Calculated properties

Q: What does HSE06 ΔSCF on r2SCAN+rVV10 geometries give for a surface Zr atom (bonded to 6 O, and to C of the adsorbate; 0.9 Å below the adsorbate-free surface's top heavy atom) beside intact adsorbed ZnEt2 on bare monoclinic ZrO2(-111) (coverage 0.75 per nm²) (remark: its lab check passed, but had no case like this; its calibration, in a metal, may not carry over; less sure for a transition metal in a compound)?
A: The Zr 3d5/2 core-level binding energy (CLBE, from the surface's pre-adsorption vacuum level, aligned to one measured peak) is 186.75 eV.